Formula, Symmetry, System, Theory, Remark, Density of states within about 0.2 eV of the Fermi level [states/eV per atom]
hexagonal ZrNi2Si, "P6_3/mmc, #194", -, HSE, -, 0.548
monoclinic ZrTiMo2C4 (0 1 0), "C2/m, #12", 7.7 Å slab, HISS, -, 0.316
CaIn2Ir4Sn4, -, "(001) slab, ~14 Å thick, indexed on the ordered crystal's axes, outermost Sn replaced by Ge", GGA-PBEsol, -, 0.443
HfNbNiSi2, C2/m, -, N12, -, 0.527
orthorhombic Ni5Ga6 (0 0 1), "Immm, #71", 17.8 Å slab, r²SCAN, -, 0.418
rhombohedral LaAu4AgGa2 (11-20), "R-3m, #166", 8.9 Å slab, GGA-PBEsol, doubtful, 0.442
tetragonal Zr4CoPt (1 0 1), "P4/mcc, #124", 6.2 Å slab, HSE03, -, 0.773
HfSi2, -, "(0001) film, about 11 Å thick, with Zr for the outermost Hf", r²SCAN, doubtful, 0.344